DFT results

Formula & Symmetry & Case & Method & Remark & Result \\
\hline
tetragonal Hf2Ir2BiSb & No. 115 & - & HSE & - & lowest optical phonon at the zone centre (negative if imaginary) 97.56 cm⁻¹ \\
hexagonal YHBrI & No. 186 & at 3 GPa & MACE-MPA-0+D3(BJ) (machine-learned potential) & - & lowest optical phonon at the zone centre (negative if imaginary) 26.53 cm⁻¹ \\
tetragonal H & No. 139 & at 1 GPa & HSE06+D3 & doubtful: two programs disagree under rVV10 & lowest optical phonon at the zone centre (negative if imaginary) 245.7 cm⁻¹ \\
infinite-layer LaNiO2 & - & -2.4% biaxial strain in the (001) plane, other dimensions held & PET-OMat-S (machine-learned potential) & - & lowest optical phonon at the zone centre (negative if imaginary) -49.18 cm⁻¹ \\
tetragonal RbMgP & No. 129 & - & PET-MAD-S 1.6 (machine-learned potential) & - & lowest optical phonon at the zone centre (negative if imaginary) 73.26 cm⁻¹ \\
monoclinic BaSr2NiO4 & No. 15 & at 2.5 GPa & r²SCAN & - & lowest optical phonon at the zone centre (negative if imaginary) -276.3 cm⁻¹ \\
tetragonal TaRhCoZn & No. 119 & - & GGA-PBEsol & - & lowest optical phonon at the zone centre (negative if imaginary) 141.0 cm⁻¹ \\
rhombohedral Ga5PSb4 & No. 160 & on the lattice of In5PSb4 & r²SCAN & - & lowest optical phonon at the zone centre (negative if imaginary) 34.71 cm⁻¹ \\
tetragonal BaPb2SnTe4 & No. 123 & - & GGA-PBEsol & - & lowest optical phonon at the zone centre (negative if imaginary) -30.84 cm⁻¹ \\
monoclinic GeSiCSn & No. 9 & - & SG4 & - & lowest optical phonon at the zone centre (negative if imaginary) 86.90 cm⁻¹ \\
MgHgS2 & R-3m & +1% biaxial strain in the (0001) plane & r²SCAN+D3(BJ) & - & lowest optical phonon at the zone centre (negative if imaginary) 83.35 cm⁻¹; mean electronic relative permittivity 5.358; long-wavelength refractive index (mean over directions) 2.315; birefringence (extraordinary less ordinary index) 0.815 \\
trigonal HfTi2C3 & No. 156 & - & GGA-PBEsol & - & lowest optical phonon at the zone centre (negative if imaginary) 72.88 cm⁻¹ \\